First-principles data

formula	symmetry	functional	remark	energy of mixing from SrMgAg2Zn and SrMgAu2Zn in the Imm2 structure [meV/atom]
ZnAuAgMgSr	C2, monoclinic	optB88-vdW	doubtful: it includes the strain energy of another functional's geometry	-23.32